Q: What does rev-vdW-DF2 give for the band of the Si-O stretch of OH bonded to Si (mixed with the bend of OH bonded to Si; motion of the slab's own bonds; 5 modes per cell) at the reacting site before the step O-H* + HfBr4 → O-HfBr3* + HBr on α-cristobalite SiO₂(101) with a single-silanol density of 4.9 nm⁻² (1.6 nm² cell)?
A: The average length of the stretching bonds is 1.645 Å.

Task: estimate the rev-vdW-DF2 result for the band of the Ge-Cl stretch of Cl bonded to Ge (one mode per cell) at the reacting site before the step Cl* + H* → HCl(g) (at the two atoms of one dimer (Ge-Cl and Ge-H)) on Si(001)-2×1 without spectator adsorbates (2.4 nm² cell).
Answer: average length of the stretching bonds 2.210 Å